DFT results

[r2SCAN+U] RbVO(PO4) (space group P212121): number of electrons in occupied 4p states per Rb atom = 6.0, occupied Rb 4p band center relative to the valence band maximum = -9.41 eV, number of electrons in occupied 3d states per V atom = 3.1, occupied V 3d band center relative to the valence band maximum = -3.09 eV, number of electrons in occupied 3p states per P atom = 1.0, occupied P 3p band center relative to the valence band maximum = -6.40 eV